Calculated properties

AM05 predicts that La3FeBi (R3m) (+2% biaxial strain in the (0001) plane) has a density of states N(E) averaged over approximately EF ± 0.2 eV of 0.868 states/eV per atom, a strain-induced change in total energy of 8.287 meV/atom and an average in-plane normal stress (+ tensile, − compressive) of 2.151 GPa.
DFT-PBEsol gives RbAgGe2 (No. 123) (remark: without LO-TO splitting) a highest-frequency Γ mode without LO–TO splitting of 408 1/cm.
DFT-PBEsol gives ZnBe4S2Se3 (No. 44) (remark: without LO-TO splitting) a highest-frequency Γ mode without LO–TO splitting of 606 1/cm.
DFT-PBEsol predicts that Li2Cu (P4/mmm) has a density of states N(E) averaged over approximately EF ± 0.2 eV of 0.356 states/eV per atom, a direction-averaged Drude plasma frequency of 6.867 eV, a basal-plane Drude plasma energy ħω_p of 7.496 eV, a Drude plasma energy ħω_p along the c axis of 5.396 eV, a product of resistivity and electron mean free path, averaged over directions of 9.094 10⁻¹⁶ Ω m² and an in-plane ρλ product of 7.871 10⁻¹⁶ Ω m².
rev-vdW-DF2 predicts that Pb4CGe3 (No. 115) has a cell volume per atom of 29.6 Å3/atom.
DFT-r2SCAN gives chalcopyrite magnesium germanium phosphide (+2% equibiaxial strain in (100)) (remark: without LO-TO splitting) a highest-frequency Γ mode without LO–TO splitting of 380 1/cm.
MACE-MPA-0 (machine-learned potential) gives BaYZn2Ge2 (P-3m1) a lowest zone-centre optic mode frequency (negative when imaginary) of 50.82 1/cm.
PET-OMat-S (machine-learned potential) gives Cd2OTe (No. 122) (-1.5% equibiaxial strain in (001)) a strain-induced change in total energy of 1.540 meV/atom and an average in-plane normal stress (+ tensile, − compressive) of -0.651 GPa.
DFT-HSE06 predicts that LiGaSTe (Cc) has a calculated lowest direct bandgap of 3.049 eV.
DFT-r2SCAN predicts that Cu2InAuSn2 (No. 115) has a calculated energy band gap of 0.00 eV.
DFT-PBEsol gives Zn3WN4 (No. 121) a cell volume per atom of 12.0 Å3/atom.
HSE12 gives beta-LiAl (Fd-3m) a calculated energy band gap of 0.00 eV. In the lab, LiAl (Fd-3m) shows a band gap of 0 eV (NaTl type, metallic, no gap).